Calculated properties

Crystal & System & Method & Remark & Result \\
\hline
a-InGaZnO$_{4}$ at a low density of 4.75 g/cm³ & O atom (bonded to 2 In and 1 Ga at 1.82 to 2.22 Å) (the higher in coupling of 2 such), melt-quench model no. 2, without defects & HSE06 on r²SCAN geometries & such values missed their lab check; a learned potential made the glass & quadrupole coupling C_Q of ¹⁷O 5.62 MHz \\
amorphous oxide with a metal composition of In:Ga:Zn = 1:3:2 & O atom (neighbours Ga at 1.83 Å (which has 4 O), Zn at 1.92 Å (4 O), Zn at 1.92 Å (4 O); 3.5 Å from the defect) at an O vacancy (charge 0; the missing O was bonded to 2 In and 1 Ga; nearest metals Ga at 1.6 Å, In at 1.7 Å, In at 2.2 Å, Zn at 2.7 Å and Ga at 2.7 Å) & LAK on r²SCAN geometries & such values missed their lab check; a learned potential made the glass & quadrupole coupling C_Q of ¹⁷O 4.43 MHz; field-gradient asymmetry η 0.85 \\
amorphous oxide with a metal composition of In:Ga:Zn = 4:1:1 & O atom (bonded to 4 In; 2.80 Å from the defect) at interstitial H (charge -1; as a hydroxyl; nearest metals Ga at 2.4 Å, In at 2.6 Å, In at 2.7 Å, In at 2.8 Å and In at 3.2 Å) & HSE06 on r²SCAN geometries & such values missed their lab check; a learned potential made the glass; metals trap two of the electrons, and in HSE06 such forms are almost never as stable as charge +1; includes a lasting rearrangement of the glass & quadrupole coupling C_Q of ¹⁷O -2.77 MHz \\
amorphous oxide with a metal composition of In:Ga:Zn = 3:1:1 & O atom (bonded to 2 In, 1 Ga and 1 Zn at 1.87 to 2.27 Å), melt-quench model no. 3, without defects & r²SCAN with semicore states & such values missed their lab check; a learned potential made the glass & quadrupole coupling C_Q of ¹⁷O -1.68 MHz \\
amorphous InGaO_x (In/Ga = 1/1) & O atom (bonded to 4 In at 2.18 to 2.30 Å), melt-quench model no. 4, without defects & LAK on r²SCAN geometries & such values missed their lab check; a learned potential made the glass & quadrupole coupling C_Q of ¹⁷O 4.19 MHz \\
amorphous oxide with a metal composition of In:Ga:Zn = 2:1:1 & O atom (bonded to 2 In, 1 Ga and 1 Zn at 1.91 to 2.19 Å), melt-quench model no. 5, without defects & r²SCAN & such values missed their lab check; a learned potential made the glass & quadrupole coupling C_Q of ¹⁷O 1.90 MHz; field-gradient asymmetry η 0.12 \\
amorphous InZnO_x (In/Zn = 1/3) & O atom (bonded to 2 In and 2 Zn; 3.97 Å from the defect) at interstitial H (charge -1; as a hydroxyl; nearest metals Zn at 2.4 Å, In at 2.5 Å, Zn at 2.6 Å, In at 2.6 Å and Zn at 2.8 Å) & r²SCAN & such values missed their lab check; a learned potential made the glass; metals trap two of the electrons, and in HSE06 such forms are almost never as stable as charge +1; includes a lasting rearrangement of the glass & quadrupole coupling C_Q of ¹⁷O 2.92 MHz; field-gradient asymmetry η 0.68 \\
amorphous Ga-Zn oxide (Ga:Zn = 1:2) & O atom (bonded to 4 Zn; 3.35 Å from the defect) at an O vacancy holding one H (charge +1; as H on metal; the missing O was bonded to 4 Zn; nearest metals Zn at 1.8 Å, Zn at 2.0 Å, Zn at 2.5 Å, Zn at 3.0 Å and Ga at 3.0 Å) & r²SCAN & such values missed their lab check; a learned potential made the glass; the sign means little, as η is near 1 & quadrupole coupling C_Q of ¹⁷O 1.90 MHz; field-gradient asymmetry η 0.90 \\
amorphous InGaO_x (In/Ga = 2/1) & O atom (bonded to 2 In and 1 Ga; 3.26 Å from the defect) at an O vacancy holding one H (charge +1; as H on metal; the missing O was bonded to 2 In and 1 Ga; nearest metals Ga at 1.9 Å, In at 2.0 Å, In at 2.1 Å, Ga at 3.4 Å and In at 3.6 Å) & LAK on r²SCAN geometries & such values missed their lab check; a learned potential made the glass & quadrupole coupling C_Q of ¹⁷O 5.57 MHz \\
amorphous Ga-Zn oxide (Ga:Zn = 1:1) & O atom (bonded to 1 Ga and 3 Zn at 1.87 to 2.33 Å), defect-free, quenched sample 2 & r²SCAN & such values missed their lab check; a learned potential made the glass; the sign means little, as η is near 1 & quadrupole coupling C_Q of ¹⁷O 3.63 MHz; field-gradient asymmetry η 0.91 \\
amorphous In-Ga-Zn oxide (In:Ga:Zn = 2:3:1) & O atom (bonded to 1 In and 2 Ga; 3.06 Å from the defect) at an O vacancy (charge +2; the missing O was bonded to 2 Ga and 1 Zn; nearest metals Zn at 1.6 Å, Ga at 2.4 Å, Ga at 2.7 Å, Zn at 3.5 Å and Ga at 3.5 Å) & HSE06 on r²SCAN geometries & such values missed their lab check; a learned potential made the glass; the sign means little, as η is near 1 & quadrupole coupling C_Q of ¹⁷O 4.95 MHz \\
amorphous In-Ga-Zn oxide (In:Ga:Zn = 3:1:2) & O atom (bonded to 2 In and 1 Ga; 3.00 Å from the defect) at interstitial H (charge +1; as a hydroxyl; nearest metals Zn at 2.3 Å, Zn at 2.3 Å, In at 2.6 Å, In at 2.9 Å and In at 3.0 Å) & HSE06 on r²SCAN geometries & such values missed their lab check; a learned potential made the glass & quadrupole coupling C_Q of ¹⁷O 5.06 MHz \\